Computed values

LaSeF (space group P6_3/mmc), at T = 600 K
functional: DFT-r2SCAN
phonon thermal conductivity: 2.4 W m-1 K-1
lattice contribution to thermal conductivity in the isotopically pure limit: 2.4 W m-1 K-1
lattice thermal conductivity at a crystallite size of 100 nm: 2.1 W m-1 K-1
lattice thermal diffusivity: 1.2 mm²/s
constant-volume heat capacity: 1.92 MJ/(m³ K)
anharmonic phonon line width in % of frequency (heat-capacity-weighted average): 3.3

AgZn2AlS4 (space group I-42m), at 600 K
functional: DFT-r2SCAN
κph ∥ a: 2.0 W m-1 K-1
lattice contribution to the b-axis thermal conductivity: 2.0 W m-1 K-1
κ_lat (c axis): 1.5 W m-1 K-1

AgSeO4 (space group C2/c), at T = 300 K
functional: DFT-r2SCAN
κph ∥ a: 3.8 W m-1 K-1
lattice contribution to the b-axis thermal conductivity: 1.1 W m-1 K-1
κ_lat (c axis): 3.7 W m-1 K-1

Ba3GeS5 (space group Pnma), at T = 300 K
functional: r2SCAN+rVV10
phonon thermal conductivity: 0.89 W m-1 K-1
lattice contribution to thermal conductivity in the isotopically pure limit: 0.91 W m-1 K-1
lattice thermal conductivity at a crystallite size of 100 nm: 0.71 W m-1 K-1
lattice thermal diffusivity: 0.64 mm²/s
constant-volume heat capacity: 1.40 MJ/(m³ K)
anharmonic phonon line width in % of frequency (heat-capacity-weighted average): 3.8